Within DFT-r2SCAN, a 2D form of GaSe is found to have an electron affinity (EA) of 3.4 eV.

A Sb dopant on a Sn site (site 3 of 5) in ordered Sn0.5Ge0.4Si0.1 (Cm, #8) (on 1 of 15 sublattice sites) was studied in DFT-PBE, where its electronic DOS in a window of about ±0.4 eV centered on the Fermi energy equals 0.142 states/eV per atom.

Within r2SCAN+rVV10, a neutral Se vacancy (2-fold site) in orthorhombic Sb2Se3 (Pnma) (40-atom cell, Sb-rich) (remark: doubtful: it includes the strain energy of another functional's geometry) is found to have an E_form of 1.3 eV.

A film, in (001) orientation, of YS (ca. 11 Å thick) was studied in DFT-HSE06 (remark: doubtful: this k-mesh is coarse for a metal), where its work function Φ equals 2.1 eV.